DFT results

[MACE-MPA-0 (machine-learned potential)] Ti₃VCo₄ intermetallic in P4/mmm (remark: without LO-TO splitting): highest-frequency Γ mode without LO–TO splitting = 308 1/cm
[DFT (PBEsol)] O₈P₂Zn₃ in P-1, -2.25% uniaxial strain along [010], other dimensions held: mh* (harmonic average over directions) = 1.697 mₑ, energy difference ΔE with respect to the unstrained lattice = 2.278 meV/atom, uniaxial stress (tension positive) = -2.933 GPa
[HSE06 hybrid DFT] Bi₂GeO₅ in Cmc2₁, -2.4% uniaxial strain along [010]: computed energy band gap = 3.84 eV [lab value: Bi2GeO5 (orthorhombic, Cmc21): optical gap = 3.35 eV (powder, nanostructure, from absorption edge near 370 nm, nanosheet microflowers, UV-vis diffuse reflectance)]
[HSE06 hybrid DFT] FeCoPd₄Ni₅ intermetallic in Cm, +3% biaxial strain in the (001) plane, other dimensions held: electronic density of states near the Fermi level (within about 0.4 eV) = 0.324 states/eV per atom, near-EF spin polarization = -32.63 %, max. atomic spin moment ms = 3.593 μ_B